Computed values

DFT (PBEsol) predicts that bulk diffusion of Hf in Rh (remark: the same calculation in r2SCAN missed its lab check) has an activation energy for diffusion (including any defect formation energy) of 3.87 eV. DFT (PBEsol) gives In transport along the (11-21)/[1-100] symmetric tilt grain boundary in hexagonal close-packed Ru (remark: the same calculation in r2SCAN missed its lab check) an Ea along [1-100], with any defect formation energy included of 3.42 eV, an Ea along [11-2-6], with any defect formation energy included of 3.42 eV, an activation energy difference relative to bulk diffusion, along the easiest direction of -1.63 eV and an activation enthalpy of s·δ·Dgb relative to volume diffusion, lowest-energy direction of -2.19 eV. r²SCAN+rVV10 predicts that bulk diffusion of N in Ir (remark: the same calculation in r2SCAN missed its lab check) has an activation energy for diffusion (including any defect formation energy) of 2.28 eV.